DFT results

| compound | case | theory | remark | result |
|---|---|---|---|---|
| o-HfO₂ (Pca2₁, polar) with 3.12% of O sites vacant and uncompensated | +2% biaxially strained (111) film, modeled with a cell of Hf₃₂O₆₂ | r2SCAN | not checked against measurements | calculated band gap (counting any defect levels) 1.50 eV |
| a 4-layer stack of MoS2 in AbA BaB AbA BaB stacking | sites lettered from the bottom, anions in capitals | HSE06 on r2SCAN+rVV10 geometries | not checked against measurements | calculated band gap 1.58 eV |